Calculated properties

vacant O site with NH introduced, near the interface of amorphous La₂O₃ on amorphous SiO₂, 0.5 Å into the a-La₂O₃ from interface 1 by TASK (remark: one site in one model; one charge is only metastable; the glass itself may hold the carrier; the passivant doesn't stay bonded at the defect; includes a wider rearrangement of the stack; involves a charge at which the stack's own anions bond to each other; an unsure charge correction; its depth differs with its charge; the same calculation in HSE06 missed its lab check) -> +6/+5 trap level above the valence band edge of amorphous La₂O₃ -0.04 eV
SiGe (space group F-43m) doped with 3.7×10²⁰ cm⁻³ Zn occupying 1.56% of the Si sublattice, atomically ordered alloy, neutral dopants on a regular lattice, r2SCAN cell of the dopant-free crystal, SOC off by r2SCAN (remark: the same calculation in HSE06 missed its lab check) -> calculated ΔEg on doping (host-like band edges) -0.147 eV
amorphous Ga-Zn mixed oxide with a molar Ga-to-Zn ratio of 2:1, Ga atom (bonded to 4 O; 3.79 Å from the defect) at an O vacancy holding one H (charge -1; as H on metal; the missing O was bonded to 3 Ga; nearest metals Ga at 1.2 Å, Ga at 1.8 Å, Ga at 2.8 Å, Ga at 2.9 Å and Zn at 3.5 Å) by r2SCAN (remark: such values missed their lab check; a learned potential made the glass; metals trap two of the electrons) -> ⁷¹Ga QCC (C_Q) -25.9 MHz, asymmetry parameter η of the electric field gradient tensor 0.85
cyclo[CH₂CH₂CH₂CHCH₂CH₂CHCH] on Al/Cu-terminated (001)-oriented η2-CuAl (axes chosen so that b < c < a) by rev-vdW-DF2 (remark: this method missed its lab check) -> ΔE_form (ref. CH₄(g) and H₂(g)) 6.14 eV
F diffusion along the coincidence interface of Cu(111) with Ru(0001), 13:12 lattice match, 16.1° rotation, strains of -2.7% and -2.7% in Ru by RPBE (remark: the same calculation in r2SCAN missed its lab check; an idealized interface) -> activation energy for diffusion along [1̄01] (including any defect formation energy) 1.10 eV, activation energy for diffusion along [12̄1] (including any defect formation energy) 1.10 eV, activation energy difference relative to bulk diffusion, along the easiest direction 0.07 eV, activation energy of the triple product sδD_gb minus that of bulk diffusion (easiest direction) -0.32 eV
cubic AlAs (aluminum arsenide) in F4̄3m, Si substituting for Al at the As core of a 90° Shockley partial, Burgers vector 1/6⟨112⟩, line along ⟨110⟩, glide plane (111), core structure: glide set, with the double-period reconstruction, one defect per 16.1 Å of line by HSE06 on r²SCAN geometries (remark: not checked against measurements) -> most stable charge state at the dislocation core with the Fermi level at mid-gap 1 e, ground-state charge of the defect in bulk material away from the dislocation, EF at the middle of the band gap 1 e
α-cristobalite SiO2(101) with 4.9 single silanols per nm², band of the C-H stretch of CH2 bonded to C and N (the lower in wavenumber of 2 such; one mode per cell) at the reacting site before the step O-Hf(NEtMe)(OH)2* + H2O → O-Hf(OH)3* + HNEtMe (earlier: Hf(NEtMe)4 binds at O-H and loses NEtMe as HNEtMe, then H2O replaces the grafted group's NEtMe with OH, releasing HNEtMe (twice)), 1.6 nm² cell by PBEsol (remark: not checked against measurements; rough, from few k-points) -> in-plane IR intensity per cell (x + y) 8.8 km/mol
gaseous CMe4, name: neopentane by binary-encounter-Bethe (BEB) theory on G0W0 levels//ωB97X-D3(BJ) (remark: not checked against measurements) -> electron-impact ionisation rate coefficient for Maxwellian electrons at kT = 2 eV 2e-16 m³/s, electron-impact ionisation rate coefficient for Maxwellian electrons at kT = 3 eV 2.1e-15 m³/s, electron-impact ionisation rate coefficient for Maxwellian electrons at kT = 5 eV 1.7e-14 m³/s, electron-impact ionisation rate coefficient for Maxwellian electrons at kT = 10 eV 9.7e-14 m³/s
amorphous HfO2 with 6.7 OH per nm², surface O atom (bonded to H and Hf, and to B of the adsorbate; donating an H bond to O; 1.2 Å below the adsorbate-free surface's top heavy atom) beside intact adsorbed BMe3, coverage 0.84 per nm² by r²SCAN+rVV10 (remark: one small patch, and a learned potential made the glass) -> bond distance R(O–H) 0.98 Å, bond distance R(O–Hf) 2.08 Å, O(surface)-B(adsorbate) bond distance 1.65 Å, H···O hydrogen-bond length (as donor) 1.90 Å
Al(C2H5)3 adsorbed on Al/Sc-terminated Al3Sc(111) precovered with 5.2 I per nm², 1.16 nm² cell by r²SCAN+rVV10//rev-vdW-DF2 (remark: the same calculation in rev-vdW-DF2 missed its lab check on clean surfaces) -> surface binding energy of the adsorbate, Eb (negative if bound) -0.75 eV
V_In close to the interface of Al₂O₃ and In-terminated InP(001), 9.4 Å into the InP from interface 2, the lower cation-terminated (001) face of InP against Al2O3, at a site bonded to 4 P by r2SCAN (remark: one site in one model; a metastable level in HSE06; the defect moves or rebonds away from this site; the same calculation in HSE06 missed its lab check) -> energy of the +1/0 transition level relative to the valence-band edge of InP 0.90 eV, energy of the -1/-2 transition level relative to the valence-band edge of InP 0.53 eV
a Si vacancy with N in place of C beside it near the interface of nitrided SiO2 on the polar faces of 4H-SiC, 3.2 Å into the 4H-SiC from interface 1, the Si face, (0001), of 4H-SiC against nitrided SiO2 by r2SCAN (remark: one site in one model; the defect moves or rebonds away from this site; its rebonding leaves an atom further out short of a bond; a broken-symmetry spin state; the same calculation in HSE06 missed its lab check) -> trap energy ET − EV for the +2/0 transition, with EV of 4H-SiC 0.10 eV
macedonite (lead titanate), Pb-site Cd by r2SCAN -> QTAIM charge of the Cd atom with the defect in the 0 charge state 1.38 e
Mg,Ta-codoped polar orthorhombic Hf₀.₅Zr₀.₅O₂ (Pca2₁) with 6.25% Mg and 12.5% Ta on the cation sites, zero stress, one Hf₁₃Zr₁₃Ta₄Mg₂O₆₄ special quasirandom structure (SQS) by PBEsol (remark: not checked against measurements) -> Hill average of the bulk modulus, KH 199 GPa, arithmetic mean of the Voigt and Reuss shear moduli 102 GPa
tetragonal HfSiO₄ (hafnium silicate) in I4₁/amd, Al–Y defect pair (Al_Si–Y_Hf), charge -1, spin 1/2, about Cs symmetry, nucleus: Al with 4 O at 1.70 to 1.79 Å, part of the defect, 1.79 Å from the atom with the most spin by r²SCAN on HSE06 geometries (remark: the isotropic part lacks core polarization) -> a_iso(²⁷Al) -24.5 MHz, ²⁷Al anisotropic hyperfine constant b (A∥ = a + 2b) 1.22 MHz
AlI₃_ads + CuCl_ads → AlClI₃_ads + Cu_ads on mixed Al/Cu-terminated θ-CuAl₂(101) by RPBE//rev-vdW-DF2 (remark: the path's real top is probably higher; only an estimate, as no saddle converged; further bonds break past the saddle) -> ETS − EIS, with the reactants adsorbed separately as the initial state 0.60 eV
amorphous In-Ga mixed oxide with a molar In-to-Ga ratio of 1:1, O atom (bonded to 3 Ga; 2.68 Å from the defect) at an O vacancy (charge 0; the missing O was bonded to 1 In and 2 Ga; nearest metals Ga at 1.4 Å, In at 1.9 Å, Ga at 2.2 Å, In at 3.6 Å and Ga at 3.7 Å) by HSE06 on r²SCAN geometries (remark: such values missed their lab check; a learned potential made the glass; the sign means little, as η is near 1) -> ¹⁷O quadrupolar coupling constant C_Q -5.22 MHz
cubic Y2O3 in Ia-3, N on O's site next to interstitial H, charge +1, spin 1/2, about C1 symmetry, nucleus: Y with 5 O at 2.19 to 2.29 Å, 1 H at 2.43 Å and 1 N at 2.44 Å, 2.44 Å from the atom with the most spin by r²SCAN on HSE06 geometries (remark: this charge is never the stable one) -> Voronoi spin population of the atom 0.024 electrons
the gas-phase protolysis RhH(CO)4 + HBr → RhBr(CO)4 + H2 by CCSD(T)//ωB97X-D3(BJ) (remark: the same calculation in ωB97M-V missed its lab check on transition metals' reaction enthalpies) -> ΔH of reaction at 298 K -16.8 kJ/mol
cubic NbC (niobium carbide) in Fm3̄m, Sc diffusion via vacancies, on the Nb sublattice, in a pair with one Nb vacancy by optB86b-vdW on r²SCAN geometries (remark: the same calculation in r2SCAN missed its lab check) -> activation energy of diffusion at a fixed vacancy concentration 5.30 eV
amorphous InGaZnO₄ surface with 6.9 OH groups per nm², band of the O-H stretch of weakly hydrogen-bonded OH bonded to two Zn (one mode per cell) at the reacting site before the step O-H* + O-MoO2Cl* → (O)2MoO2* + HCl (earlier: MoO2Cl2 binds at O-H and loses Cl as HCl), cell area 1.2 nm² by PBEsol (remark: one small patch, and a learned potential made the glass) -> average bond length for the stretching mode 0.977 Å
wurtzite GaN in P63mc, Fe on Ga's site next to Ge on Ga's site, charge +1, spin 5/2, about Cs symmetry, nucleus: Ga with 4 N at 1.94 to 1.95 Å, 3.18 Å from the atom with the most spin, mean of 2 alike by PBEsol on HSE06 geometries -> Voronoi spin population of the atom 0.014 electrons
gas-phase dissociative ionization e⁻ + Te(NH2)(OtBu) → Te(NH2)⁺ + OtBu + 2 e⁻ by PBE0-D3(BJ)//ωB97X-D3(BJ) (remark: not checked against measurements; a ground state's spin is unsure) -> thermodynamic threshold (T = 0 K) 10.37 eV
antipolar Pbca phase of Hf₀.₅Zr₀.₅O₂ with 6.25% Sn substitution on the cation sublattice, in-plane lattice fixed to the polar phase's (001) plane at -2% biaxial strain, most stable orientation of this phase, one Hf₁₅Zr₁₅Sn₂O₆₄ special quasirandom structure by r²SCAN+rVV10 -> O effective coordination number 3.4, d_mean(O), bond length 2.139 Å
hexagonal SiC (silicon carbide) in P6₃mc, O interstitial at the Si core of the vacancy-type Frank partial, 4H polytype, b = 1/4[0001], line direction ⟨11-20⟩, fault plane (0001), lowest-energy core found, one defect every 12.3 Å along the line by r2SCAN (remark: this method missed its lab check in Si; the clean core has a lower form, which was corrected for) -> binding energy to the dislocation (positive = attractive) at a Fermi level 0.57 eV above the VBM 6.10 eV, binding energy to the dislocation (positive = attractive) at a Fermi level 1.74 eV above the VBM 5.75 eV
reaction Ru(CH2CHCHCH2)(PhEt)* → Ru(PhEt)* + CH2CHCHCH2* on Ru(0001) precovered with 7.5 O per nm², 1.59 nm² cell, PhEt: ethylbenzene by harmonic transition-state theory on rev-vdW-DF2 (remark: this method missed its lab check on clean surfaces' barriers; the barrier may be far too high, as the path may not begin at the reactant's lowest pose; DFT didn't follow the whole path; the saddle is mainly another motion than the bond's breaking; may be too fast, as any rise to the separated fragments isn't counted) -> log10(reaction probability per collision from the gas) at 300 °C, site blocking by the layer ignored -3.2
gaseous La(OH)(OiPr)2, name: hydroxodiisopropoxolanthanum by r²SCAN-D4//ωB97X-D3(BJ) (remark: not checked against measurements) -> vertical IP 8.16 eV, adiabatic ionisation potential (AIP) 7.88 eV, EA_v 0.40 eV, adiabatic electron affinity 0.48 eV, first VDE of the corresponding monoanion 0.59 eV
reaction H₂* → 2 H* on Al-terminated Al₃Ti(110) precovered with 17.1 Al per nm², surface cell area 1.4 nm² by optB88-vdW//rev-vdW-DF2 (remark: the same calculation in rev-vdW-DF2 missed its lab check on clean surfaces' barriers; DFT didn't follow the whole path; the clean surface's value is doubtful; it binds differently on the clean surface) -> transition-state destabilisation relative to the clean surface, both energies referenced to the gas (positive = less stable) 0.55 eV
the gas-phase dissociative electron attachment e⁻ + Co(CO)(NO)(thf) → Co(CO)(NO)⁻ + THF, thf: tetrahydrofuran by B2GP-PLYP-D3(BJ)//ωB97X-D3(BJ) (remark: not checked against measurements) -> thermodynamic threshold (T = 0 K) -0.76 eV
reaction Ni(dmap)2* → Ni(CH3N(CH3)CHCH(CH3)O)(dmap)* + H* on Ni/Si-terminated NiSi(111) precovered with 5.2 Cl per nm², 1.54 nm² cell, dmap: 1-dimethylamino-2-propoxide by r²SCAN+rVV10//rev-vdW-DF2 (remark: the same calculation in rev-vdW-DF2 missed its lab check on clean surfaces' barriers; the layer rearranges into a higher form than its reference, and a lower one may exist; the search may have missed a lower arrangement of the layer) -> activation energy (Ea) relative to the adsorbed reactant state 1.26 eV, energy of the activated complex relative to the reactant in the gas phase -1.66 eV
Lu-doped polar orthorhombic Hf₀.₅Zr₀.₅O₂ (Pca2₁) with Lu on 6.25% of cation sites and charge-compensating vacancies on 1.56% of O sites, (001) epitaxial film, biaxial strain of +2%, alloy modelled by one Hf₁₅Zr₁₅Lu₂O₆₃ SQS, spatially uniform switching where the spacer layers turn polar and the polar layers turn into spacers by HSE06 on r²SCAN+rVV10 geometries (remark: not checked against measurements; the path passes a structure below both polar states; may be too low, as this method's own top may lie elsewhere) -> transition-state energy for polarization switching, relative to the initial polar state 8.8 meV per formula unit
amorphous In-Zn mixed oxide with a molar In-to-Zn ratio of 1:2, O atom (bonded to 4 Zn; 3.01 Å from the defect) at an O vacancy holding one H (charge -1; as H on metal; the missing O was bonded to 2 In and 2 Zn; nearest metals Zn at 1.9 Å, In at 1.9 Å, Zn at 2.4 Å, In at 2.6 Å and Zn at 3.0 Å) by LAK on r²SCAN geometries (remark: such values missed their lab check; a learned potential made the glass; it may ionize in a larger cell; metals trap two of the electrons, and in HSE06 such forms are almost never as stable as charge +1) -> ¹⁷O quadrupolar coupling constant C_Q -3.59 MHz